Simulation summary

With DFT-PBEsol, we obtain for WMo3C4 in Pmm2 a DOS near E_F (about ±0.2 eV) of 0.201 states/eV per atom, a G_H of 269.2 GPa, a modulus of elasticity (Hill average) of 653.9 GPa, a Poisson's ratio (Voigt–Reuss–Hill average) of 0.215, a longitudinal wave speed c_L in a polycrystal of 8.365 km s⁻¹ and a S-wave velocity of the polycrystalline material of 5.042 km s⁻¹. Calculations on Ti₂InGa in P4/mmm, #123 with r2SCAN+SOC yield a DOS near E_F (about ±0.2 eV) of 0.677 states/eV per atom. Calculations on ZrSnS₂Te₂ in P3m1, #156 (-1.5% uniaxial strain along [11-20]) with r2SCAN+D3(BJ) yield a DOS near E_F (about ±0.2 eV) of 0.171 states/eV per atom, a strain energy of 1.268 meV/atom and a stress along the uniaxial loading direction (positive for tension) of -0.972 GPa. With DFT-PBEsol, we obtain for V₄CoZn in P4/mmm, #123 a DOS near E_F (about ±0.2 eV) of 1.163 states/eV per atom. Calculations on CaZnGe in P6₃/mmc, #194 with DFT (LDA) yield a DOS near E_F (about ±0.2 eV) of 0.200 states/eV per atom. With DFT-HSE06, we obtain for CaRhCoP₂ in I4̄m2, #119 (remark: doubtful: the cell's symmetry or starting geometry may have kept it from a lower structure) a DOS near E_F (about ±0.2 eV) of 0.310 states/eV per atom, a near-E_F spin polarization of 14.18 % and a maximum local spin moment of 1.522 μ_B. With DFT-HSE06, we obtain for Ca2PbSb2 in Immm a DOS near E_F (about ±0.2 eV) of 0.276 states/eV per atom. With DFT-r2SCAN, we obtain for Ta₂TiC₃ in Immm, #71 a DOS near E_F (about ±0.2 eV) of 0.291 states/eV per atom, a free-carrier plasma energy averaged over all directions of 6.773 eV and a mean ρ_0 × λ over crystal directions of 8.813 10⁻¹⁶ Ω m². With DFT-PBEsol, we obtain for MgPd₅ in Cmmm, #65 (-1.2% biaxial strain in the (001) plane) a DOS near E_F (about ±0.2 eV) of 1.017 states/eV per atom, a strain energy of 2.172 meV/atom and a mean biaxial stress (tension positive) of -2.130 GPa. With SCAN, we obtain for Cu7Al in Fm-3m a DOS near E_F (about ±0.2 eV) of 0.250 states/eV per atom. Calculations on Pb3Ge5 in Amm2 (+2.25% biaxial strain in the (010) plane, other dimensions held) with SCAN yield a DOS near E_F (about ±0.2 eV) of 0.218 states/eV per atom. With r2SCAN+rVV10, we obtain for Ta₄W in R3̄m, #166 a DOS near E_F (about ±0.2 eV) of 1.014 states/eV per atom.